First-principles data

Formula	Symmetry	Method	C_abs/V of a small sphere in water (400–700 nm) [μm²/μm³]	C_abs/V of a small sphere in water (700–1350 nm) [μm²/μm³]
monoclinic NiPdGa	Cm, #8	r2SCAN	19	4.5
Mg2Ni3IrSi4	P-4m2	r2SCAN	16	5.5
Mo2AsS2	P21/m	r2SCAN	8.0	4.9
hexagonal Nb2BSb	P6_3/mmc, #194	r2SCAN	14	4.4
Zr4RuCu3	P4/mmm	r2SCAN	20	5.0
trigonal Rb3Ag2PdCl9	P-3m1, #164	r2SCAN+rVV10	32	21
orthorhombic Ag2In3Ga9	Immm, #71	r2SCAN	5.3	1.6
ScZr2Cu	I4/mmm	r2SCAN	17	4.3
orthorhombic Sc4MgAg3	Pmmm, #47	r2SCAN	26	9.1
Y2PdSn6	Cmmm	r2SCAN	15	4.1
trigonal Sr3ScTi2O9	P-3m1, #164	r2SCAN	0.24	1.9
monoclinic AgPdSe3	C2/m, #12	r2SCAN	24	5.3
Ca2AgSn	P4/mmm	r2SCAN	27	5.5
tetragonal PuAuBi2	P4/nmm, #129	r2SCAN+rVV10	14	4.4
Pt3Zn3Ga	R-3m	r2SCAN	25	3.8
tetragonal UIrGa5	P4/mmm, #123	r2SCAN	13	4.1
tetragonal Rh8Pd	I4/mmm, #139	r2SCAN	6.3	1.4
CrCoRh4Ga2	P4/mmm	r2SCAN	12	3.4
tetragonal GaSb2O6	P4_2/mnm, #136	r2SCAN	3.3	27
monoclinic La4GeSbS2	P2/m, #10	r2SCAN+rVV10	14	7.8
orthorhombic SrRh2Ge	Cmcm, #63	r2SCAN	17	5.4
tetragonal ZrPt2Ag	I4/mmm, #139	r2SCAN	10	4.2
trigonal Nb3VC2P2	P3m1, #156	r2SCAN	13	5.2
orthorhombic HfIrGa2	Cmcm, #63	r2SCAN	14	4.8